Compound  Case  Theory  Remark  Result
single Mn adatom on free-standing pristine graphene under 6% biaxial tensile strain  -  rev-vdW-DF2 on r²SCAN+rVV10 geometries  not checked against measurements; assumes that the spin changes freely  penetration barrier through the sheet from the landing site 2.49 eV
amorphous In-Zn oxide (In:Zn = 1:3)  O atom (neighbours Zn at 2.02 Å (which has 4 O), Zn at 2.04 Å (4 O), In at 2.13 Å (5 O), In at 2.57 Å (6 O), In at 2.62 Å (5 O); 1.77 Å from the defect) at an O vacancy (charge +2; the missing O was bonded to 3 In and 1 Zn; nearest metals In at 2.0 Å, In at 2.2 Å, In at 2.6 Å, Zn at 2.8 Å and Zn at 2.9 Å), 1 eV broadening, energy scale calibrated to ZnO's measured peak  LAK with a full core hole on r²SCAN geometries  not checked against measurements; a learned potential made the glass; includes a lasting rearrangement of the glass  O K-edge absorption cross section at the 1st of 3 peaks 1.02 Mb; O K-edge XAS peak cross-section (peak 2 of 3) 0.72 Mb; O K-edge XANES peak cross-section (peak 3 of 3) 0.42 Mb
monoclinic HfO2(-111) hydroxylated to 2.3 bridged and 2.3 terminal OH groups/nm²  surface Hf atom (bonded to 6 O, and to O of the adsorbate; 1.5 Å below the adsorbate-free surface's top heavy atom) beside the adsorbed product of the step O-H* + Hf(MeCp)2Me(OMe) → O-Hf(MeCp)2(OMe)* + CH4, θ = 0.76 nm⁻²  r²SCAN ΔSCF on r²SCAN+rVV10 geometries  its lab check passed, but had no case like this; its calibration, in a metal, may not carry over; the product may have lower forms; less sure for a transition metal in a compound  Hf 4f7/2 XPS peak position on a binding-energy scale zeroed at the adsorbate-free surface's vacuum level and calibrated with one measured line 21.51 eV
α-cristobalite SiO2(101) with 4.9 single silanols per nm²  reaction O-Hf(C5H5)(NMe2)2* + H2O → O-Hf(NMe2)2(OH)* + CpH (co-reactant's ligand exchange; following O-H* + HfCp(NMe2)3 → O-Hf(C5H5)(NMe2)2* + HNMe2; the grafted Hf is bonded to one O of the surface), 1.63 nm² cell  RPBE//r²SCAN+rVV10  not checked against measurements  adsorption energy before reaction (negative if bound) -0.34 eV; E(separated products) − E(separated reactants) -0.39 eV; ΔE_rxn from the separated reactants to the separated products, at the most favourable site found -0.45 eV; reaction energy from separated reactants to adsorbed products, before desorption -0.23 eV; desorption energy of the gas-phase product -0.16 eV